Ir₂TaZr₅ [P-4m2, tetragonal] by GGA-PBEsol -> density of states within about 0.4 eV of the Fermi level 1.069 states/eV per atom, energy of mixing from Zr3Ir and Ta3Ir in the Pm-3n structure 26.20 meV/atom
Cu₅GeNiSc₂ [Cm, monoclinic] by r2SCAN meta-GGA -> density of states within about 0.4 eV of the Fermi level 0.448 states/eV per atom, energy of mixing from Sc2Ni6Ge and Sc2Cu6Ge in the C2/m structure -12.57 meV/atom
Ga₂O₉Sr₃Ta [P-3m1, trigonal] by DFT-LDA -> density of states within about 0.4 eV of the Fermi level 0.422 states/eV per atom
ordered Sr₀.₅Ca₀.₅Mg₃ [P4/mmm, tetragonal] by GGA-PBEsol -> density of states within about 0.4 eV of the Fermi level 0.587 states/eV per atom
CSi₉Sn₂ [P3m1, trigonal] by GGA-PBEsol -> density of states within about 0.4 eV of the Fermi level 0.172 states/eV per atom
TaW2SnS8, neutral S vacancy (next to 2 Sn and 1 W) in a sheet, 36-atom cell by GGA-PBEsol -> density of states within about 0.4 eV of the Fermi level 0.243 states/eV per atom
Ta4V5WC5 [P3m1], B substituting for C (site 1 of 5), 5% B by r2SCAN+D3(BJ)-ATM -> density of states within about 0.4 eV of the Fermi level 0.412 states/eV per atom
Ba₃Cr₂NbO₉ [P-3m1, trigonal] by GGA-PBEsol -> density of states within about 0.4 eV of the Fermi level 0.361 states/eV per atom, largest spin moment on one atom 1.865 μB
B₂Bi₂Rh₆Sn₃ [P-62m, hexagonal], Pd incorporated on the Rh sublattice, 1 out of 12 by HSE03 -> density of states within about 0.4 eV of the Fermi level 0.385 states/eV per atom
CrRu₅Si₄ [P4/mmm, tetragonal] by r2SCAN meta-GGA (remark: not the ground state) -> density of states within about 0.4 eV of the Fermi level 0.334 states/eV per atom, spin polarisation near the Fermi level 51.51 %, largest spin moment on one atom 2.678 μB
beta-Mn-type Al₂CMo₃, Cr incorporated on the Mo sublattice, 1 out of 12 by GGA-PBEsol -> density of states within about 0.4 eV of the Fermi level 0.654 states/eV per atom, spin polarisation near the Fermi level 5.47 %, net spin moment of the cell 1.57 μB, largest spin moment on one atom 1.299 μB
Au₁₁BaZn [C2/m, monoclinic] by BEEF-vdW -> density of states within about 0.4 eV of the Fermi level 0.279 states/eV per atom